Calculated properties

rev-vdW-DF2 run on OH-terminated α-cristobalite SiO2(101) with 4.9 single Si-OH groups per nm², band of the O-H stretch of hydrogen-bonded OH bonded to Hf and Si (one mode per cell) at the reacting site after the step O-H* + HfI4 → O-HfI3* + HI, supercell cross-section 1.6 nm² (remark: such values missed their lab check in r2SCAN+rVV10; the product may have lower forms) finished: harmonic wavenumber = 3341 cm-1